LiBF4 [P-43m] by PET-MAD-S 1.6 (machine-learned potential) => E_f -3.1 eV per atom [experiment: LiBF4 (P3121): formation enthalpy = -1838.4 kJ/mol (298 K)]
MoHfC2 [P-3m1] by r²SCAN => E_f -0.2 eV per atom